Simulation summary

We ran rVV10 on I2O4Sr (Ccce, No. 68) (remark: without LO-TO splitting) and found that its highest optical phonon frequency at Γ is 675 cm-1.